DFT results

When an unsupported monoclinic θ-Al2O3(001) film (C2/m, 4 cation layers) (11.8 x 2.9 x 5.6 Å reference cell for hkl, uncovered surfaces) is calculated with r2SCAN+rVV10 (remark: not checked against measurements; it may have no barrier to the lower form; only metastable), the ⟨M–O⟩ bond length of 2-coordinated O at the higher-vacuum-level termination is 1.67 Å, the mean Bader charge qB of oxygen with 2 cation neighbours at the face where the vacuum level is higher is -1.61 e, the ⟨M–O⟩ bond length of 3-coordinated O at the higher-vacuum-level termination is 1.86 Å, the mean Bader charge qB of oxygen with 3 cation neighbours at the face where the vacuum level is higher is -1.66 e, the ⟨M–O⟩ bond length of 4-coordinated O at the higher-vacuum-level termination is 1.98 Å and the mean Bader charge qB of oxygen with 4 cation neighbours at the face where the vacuum level is higher is -1.68 e.
When brookite TiO2(010) (Pbca, free-standing slab, 6 cation layers) (hkl in the 9.2 × 5.4 × 5.1 Å cell setting, 2 H2O/47 Å² adsorbed on each face) is calculated with r2SCAN+rVV10 (remark: not checked against measurements), the mean surface M–(μ_2-O) bond distance is 1.85 Å, the average Bader charge on surface O atoms bonded to 2 cations is -1.11 e, the mean surface M–(μ_3-O) bond distance is 1.96 Å, the average Bader charge on surface O atoms bonded to 3 cations is -1.18 e, the mean d(M–OH) for surface OH bonded to 1 cation is 1.88 Å and the average q_Bader of surface OH bound to 1 cation is -0.59 e.
We ran r2SCAN+rVV10 on a free-standing (001) film of 3 cation layers cut from α-PbO2-type (Pbcn) SnO2 (indexed on a 4.7 × 5.7 × 5.2 Å cell, bare) (remark: not checked against measurements) and found that its mean surface M–(μ_2-O) bond distance is 1.99 Å, its average Bader charge on surface O atoms bonded to 2 cations is -1.19 e, its mean surface M–(μ_3-O) bond distance is 2.13 Å and its average Bader charge on surface O atoms bonded to 3 cations is -1.27 e.
When an unsupported 8-cation-layer Hf0.5Zr0.5O2 (100) slab cleaved from the tetragonal P42/nmc phase (uncapped, 1×2 surface supercell, Hf and Zr each occupying every other cation plane, face indexed on a 3.6 × 3.6 × 5.2 Å lattice) is calculated with r2SCAN+rVV10 (remark: not checked against measurements; it may have no barrier to the lower form; only metastable), the ⟨M–O⟩ bond length of 2-coordinated O at the higher-vacuum-level termination is 2.07 Å, the mean Bader charge qB of oxygen with 2 cation neighbours at the face where the vacuum level is higher is -1.26 e, the ⟨M–O⟩ bond length of 3-coordinated O at the higher-vacuum-level termination is 2.16 Å and the mean Bader charge qB of oxygen with 3 cation neighbours at the face where the vacuum level is higher is -1.31 e.
When a free-standing (100) film of 6 cation layers cut from cubic (fluorite, Fm-3m) CeO2 (at -2% biaxial strain, bare) is calculated with r2SCAN+rVV10 (remark: not checked against measurements), the mean surface M–(μ_2-O) bond distance is 2.15 Å, the average Bader charge on surface O atoms bonded to 2 cations is -1.12 e, the mean surface M–(μ_4-O) bond distance is 2.34 Å and the average Bader charge on surface O atoms bonded to 4 cations is -1.22 e.